Calculated properties

vdW-DF3-opt1 gives a (11-20) slab of trigonal Cu2CaBaSi2 (P-3m1, #164) (slab thickness = 8.2 Å) (remark: doubtful: it includes the strain energy of another functional's geometry) a surface energy of 1.09 J m⁻².
MACE-MPA-0 (machine-learned potential) gives the (010) surface of Fe2Pt2Pd5 (C2/m) (3.8 Å film) a surface energy of 1.59 J m⁻².